Simulation summary

DFT-r2SCAN predicts that Ta2TiCN2 (space group Pm) has a density of states within about 0.4 eV of the Fermi level of 0.377 states/eV per atom.
In the lab, Ag (Fm-3m) shows a mean surface energy of 1.14 J/m². DFT-PBE predicts that the (001) surface of Ag (space group Fm-3m) (10.1 Å film) (remark: doubtful: it includes the strain energy of another functional's geometry) has a surface energy of 0.8 J/m2.